DFT results

monoclinic (P21/c) HfO2 with Al on 6.25% of the cation sites and compensating vacancies on 1.56% of the O sites, clamped to the polar phase's (001) plane at +2% biaxial strain, in its own lowest orientation, one quasi-random Hf30Al2O63 cell by r2SCAN+rVV10 => effective coordination number (ECN) of Al 5.1, mean interatomic distance from Al to its bonded neighbors 1.919 Å, effective coordination number (ECN) of Hf 6.5, mean interatomic distance from Hf to its bonded neighbors 2.116 Å, effective coordination number (ECN) of O 3.3, mean interatomic distance from O to its bonded neighbors 2.105 Å
(Ca, V)-codoped AlN in the rocksalt structure (8.33% and 4.17% of cation sites, respectively), unstressed, disorder represented by a single Al42Ca4V2N48 quasirandom cell by r2SCAN+rVV10 => effective coordination number (ECN) of Al 5.8, mean interatomic distance from Al to its bonded neighbors 2.036 Å, effective coordination number (ECN) of V 5.1, mean interatomic distance from V to its bonded neighbors 1.955 Å, effective coordination number (ECN) of Ca 6.0, mean interatomic distance from Ca to its bonded neighbors 2.224 Å
antipolar Pbca-Hf0.5Zr0.5O2 with 6.25% of the host cations replaced by aluminum and 1.56% of the oxygen sites left vacant to compensate, epitaxially strained to the (001) plane of the polar phase at -3% biaxial strain, in its own lowest-energy orientation, single Hf15Zr15Al2O63 SQS by r2SCAN+rVV10 => effective coordination number (ECN) of Al 4.9, mean interatomic distance from Al to its bonded neighbors 1.907 Å, effective coordination number (ECN) of Hf 6.8, mean interatomic distance from Hf to its bonded neighbors 2.125 Å, effective coordination number (ECN) of Zr 6.6, mean interatomic distance from Zr to its bonded neighbors 2.133 Å
cation-substituted wurtzite AlN with 12.5 Mg and 12.5 Hf atoms per 100 cation sites and all dopants in every other cation layer perpendicular to the c axis, Al36Mg6Hf6N48 periodic cell, no epitaxial constraint, relaxed lattice by r2SCAN+rVV10 => effective coordination number (ECN) of Al 3.9, mean interatomic distance from Al to its bonded neighbors 1.904 Å, effective coordination number (ECN) of Mg 3.9, mean interatomic distance from Mg to its bonded neighbors 2.025 Å, effective coordination number (ECN) of Hf 3.9, mean interatomic distance from Hf to its bonded neighbors 2.028 Å
Si-substituted wurtzite Al0.75Sc0.25N (cation-site fraction 6.25%) with compensating cation vacancies (cation-site fraction 2.08%), (0001) thin film under -2% biaxial strain, one quasirandom Al32Sc12Si3N48 supercell by r2SCAN+rVV10 => effective coordination number (ECN) of Al 3.9, mean interatomic distance from Al to its bonded neighbors 1.882 Å, effective coordination number (ECN) of Sc 4.0, mean interatomic distance from Sc to its bonded neighbors 2.058 Å, effective coordination number (ECN) of Si 3.9, mean interatomic distance from Si to its bonded neighbors 1.761 Å